Computed values

| Compound | System | Theory | Remark | Result |
|---|---|---|---|---|
| bare CoSi2(111), ending in a Si-Co-Si trilayer | C atom (bonded to 3 H and C) of intact adsorbed EtSH, coverage 0.91 per nm² | RPBE ΔSCF on r2SCAN+rVV10 geometries | not checked against measurements; the hole is probably overscreened in this small cell; a charge-transfer final state, so the main line may lie higher | core-level C 1s binding-energy shift (relative to C bonded to 3 H and C in gaseous EtSH, after adding the adsorbate-free surface's work function) -0.35 eV |
| amorphous Al2O3 with 7.2 OH per nm² | C atom (bonded to 3 H and Si; one of 3 alike) of intact adsorbed SiMe3(OH), coverage 0.90 per nm² | HSE06 ΔSCF on r2SCAN+rVV10 geometries | not checked against measurements; one small patch, and a learned potential made the glass; the surface is metastable, as it has a lower form | core-level C 1s binding-energy shift (relative to C bonded to 3 H and Si in gaseous SiMe3(OH)) 0.25 eV |
| Mo(110)-(2×1) with 0.5 ML of O in threefold hollow sites | C atom (bonded to 2 H and 2 C; C-C 1.51 to 1.52 Å) of intact adsorbed BuSH, surface coverage 0.89 nm⁻² | RPBE ΔSCF on r2SCAN+rVV10 geometries | not checked against measurements; at best metastable, as a reacted form is lower | core-level C 1s binding-energy shift (relative to C bonded to 2 H and 2 C in gaseous BuSH, 1.52 and 1.53 Å from its heavy neighbours, after adding the adsorbate-free surface's work function) -0.94 eV |
| hydroxylated α-cristobalite SiO2(101) (single silanols, 4.9 OH/nm²) | C atom (in C2H7AlN; bonded to 2 H, C and Al) of the adsorbed product of the step O-AlEt2* + NH3 → O-AlEt(NH2)* + C2H6 (earlier: AlEt3 monomer binds at O-H and loses Et as C2H6), surface coverage 0.61 nm⁻² | r2SCAN ΔSCF on r2SCAN+rVV10 geometries | not checked against measurements; the product may have lower forms | C 1s binding energy shift relative to C bonded to 2 H, C and Al in gas-phase triethylaluminum -0.38 eV; initial-state part of the C 1s shift (relative to C bonded to 2 H, C and Al in gaseous AlEt3) 0.05 eV; final-state (screening) part of the C 1s shift (relative to C bonded to 2 H, C and Al in gaseous AlEt3) -0.43 eV |